With LDA, we obtain for HfWTiN3 (P-3m1, #164) (cell parameters taken from HfZrTiN3) a calculated energy band gap of 0.00 eV.
Calculations on Nb4Si3GeS4 (I-42m) with r2SCAN+D3(BJ) yield a calculated energy band gap of 0.00 eV.
With r2SCAN50, we obtain for K2Na2SiO4 (C2/m, #12) a calculated energy band gap of 4.82 eV.
Calculations on Pb2HgSn3Se6 (C2/m) (-3% uniaxial strain along [010]) with vdW-DF-cx (remark: doubtful: the gap is so narrow that the bands may be crossed or inverted) yield a calculated energy band gap of 0.14 eV.
With rev-vdW-DF2, we obtain for Ag2TeS3 (Cc) a calculated energy band gap of 0.91 eV.
Calculations on AlGaSe3 (Cc, #9) with HISS yield a calculated energy band gap of 3.42 eV.
Calculations on Mg4InGaNb2N8 (Pm) with PBEsol yield a calculated energy band gap of 2.75 eV.
With PBEsol+D3(BJ), we obtain for Ca2Al2Se5 (P-3m1, #164) (+1.5% (0001) biaxial strain) a calculated energy band gap of 0.76 eV.